Compound, Space group, Theory, Result
tetragonal SrY2In2, P4/mbm, r²SCAN, states at the Fermi level per eV per atom of its element (Sr 4d) 0.38; states at the Fermi level per eV per atom of its element (Y 4d) 1.05; states at the Fermi level per eV per atom of its element (In 5s) 0.041; states at the Fermi level per eV per atom of its element (In 5p) 0.46
monoclinic CrRhTe4, P2/m, r2SCAN+rVV10, field gradient Vzz (Cr) -0.34 ×10²¹ V/m²; field gradient's asymmetry (Cr) 0.91; quadrupole coupling size (Cr) 1.24 MHz; highest NQR line (Cr) 0.702 MHz; field gradient Vzz (Rh) 0.98 ×10²¹ V/m²; field gradient's asymmetry (Rh) 0.82
Sr4ScMoO8, P2/m, r2SCAN+U, mean Bader charge (Sr) 1.60 e; mean Bader charge (Sc) 2.06 e; mean Bader charge (Mo) 2.64 e; mean Bader charge (O) -1.39 e
monoclinic Y(SeO3)2, P21/c, r²SCAN, formation energy -1.63 eV/atom
rhombohedral Mg2FeIrO6, R3, r2SCAN+U, mean Bader charge (Mg) 1.76 e; mean Bader charge (Fe) 1.92 e; mean Bader charge (Ir) 2.02 e; mean Bader charge (O) -1.24 e
cubic Rb2CdPuO6, Fm-3m, r²SCAN, field gradient Vzz (Rb) 0.00 ×10²¹ V/m²; field gradient Vzz (Cd) 0.00 ×10²¹ V/m²; field gradient Vzz (Pu) 0.00 ×10²¹ V/m²; field gradient Vzz (O) 8.68 ×10²¹ V/m²; field gradient's asymmetry (O) 0.00; quadrupole coupling size (O) 5.37 MHz
cubic HfTaTc2, Fm-3m, r²SCAN, states at the Fermi level 0.78 per eV per atom
rhombohedral Ga2CrVO6, R3, HSE, sizes of the largest moments within atomic spheres (Cr) 2.49 μB; sizes of the largest moments within atomic spheres (V) 1.55 μB